Computed values

- I4/mmm In(001) on Fm-3m LaSb(100): r2SCAN+rVV10 work of separation (WoS) 0.890 J m-2, closest atomic contact across the interface 3.53 Å, CPD 0.198 eV
- film of rhombohedral Fe2O3(01-12) on trigonal AlPO4(10-10), fit 2: r2SCAN+rVV10 with HSE06 band edges valence-band offset (Fe2O3 minus AlPO4) 4.24 eV, conduction-band offset (Fe2O3 minus AlPO4) -0.160 eV
- Hg0.6875Mg0.3125Se0.6875Te0.3125/Mg0.6875Hg0.3125Te heterostructure, (001) orientation, at the in-plane lattice constant of MgTe: HSE06+SOC conduction-band offset (Mg0.6875Hg0.3125Te minus Hg0.6875Mg0.3125Se0.6875Te0.3125) 1.01 eV, valence-band offset (Hg0.6875Mg0.3125Se0.6875Te0.3125 minus Mg0.6875Hg0.3125Te) 0.231 eV, computed Eg(Hg0.6875Mg0.3125Se0.6875Te0.3125) 0.372 eV, computed Eg(Hg0.3125Mg0.6875Te) 1.61 eV
- film of triclinic Ca2V2O7(001) on tetragonal CuInSe2(110): r2SCAN+rVV10 with HSE06 band edges valence-band offset (Ca2V2O7 minus CuInSe2) -3.30 eV, conduction-band offset (Ca2V2O7 minus CuInSe2) 0.465 eV
- trigonal Nd2O2Se(01-11) on orthorhombic BaTiO3(100): r2SCAN+rVV10 work of separation (WoS) 1.62 J m-2, closest atomic contact across the interface 1.96 Å, interface dipole -0.559 eV
- α-Ti3SiC2(0001) on fcc Cu(111), fit 2: r2SCAN+rVV10 work of separation (WoS) 4.18 J m-2, closest atomic contact across the interface 2.45 Å, CPD -0.0872 eV
- P-3m1 SrMg2Sb2(0001) on Pm-3m BaZrO3(110): r2SCAN+rVV10 work of separation (WoS) 1.02 J m-2, closest atomic contact across the interface 1.93 Å, interface dipole 0.836 eV
- cubic RuAl(100) on tetragonal Hf2Ge(211): r2SCAN+rVV10 work of separation (WoS) 5.38 J m-2, closest atomic contact across the interface 2.31 Å, CPD 0.181 eV
- Ag(111) on top of BiOCl(001): r2SCAN+rVV10 with HSE06 band edges Ec − EF at the interface -0.0587 eV
- film of spinel Mg2GeO4(111) on hexagonal WSe2(0001): r2SCAN+rVV10 with HSE06 band edges valence-band offset (Mg2GeO4 minus WSe2) -4.52 eV, conduction-band offset (Mg2GeO4 minus WSe2) -0.691 eV
- hexagonal ZrB2(11-20) on rhombohedral CaPdF6(01-12): r2SCAN+rVV10 (remark: this method failed a lab check: work of separation) work of separation (WoS) 4.00 J m-2
- Al0.5625In0.4375As/Al0.75Ga0.25As0.4375Sb0.5625 heterostructure, (001) orientation, at the in-plane lattice constant of InAs0.375P0.625: HSE06+SOC conduction-band offset (Al0.75Ga0.25As0.4375Sb0.5625 minus Al0.5625In0.4375As) 0.456 eV, valence-band offset (Al0.5625In0.4375As minus Al0.75Ga0.25As0.4375Sb0.5625) -0.354 eV, computed Eg(In0.4375Al0.5625As) 1.38 eV, computed Eg(Al0.75Ga0.25As0.4375Sb0.5625) 1.48 eV
- In0.3125Ga0.6875As/In0.8125Al0.0625Ga0.125As on InP(001): HSE06+SOC conduction-band offset (In0.8125Al0.0625Ga0.125As minus In0.3125Ga0.6875As) -0.0870 eV, valence-band offset (In0.3125Ga0.6875As minus In0.8125Al0.0625Ga0.125As) 0.0200 eV, computed Eg(In0.3125Ga0.6875As) 0.589 eV, computed Eg(In0.8125Al0.0625Ga0.125As) 0.522 eV
- Rh(110) contact to GeS monolayer: r2SCAN+rVV10 (remark: the sheet didn't stay whole) energy per unit area to separate the interface into unrelaxed slabs 5.11 J m-2, vertical distance between the monolayer and the surface 1.17 Å, work function Φ of the contact 4.55 eV, vacuum level (VL) shift due to the added sheet -0.158 eV
- fcc Co(111) on proustite Ag3AsS3(11-20): r2SCAN+rVV10 (remark: this method failed a lab check: work of separation) work of separation (WoS) 1.88 J m-2
- Ag(111) on Al2SiO5(101) (andalusite structure): r2SCAN+rVV10 interface distance d_int 2.04 Å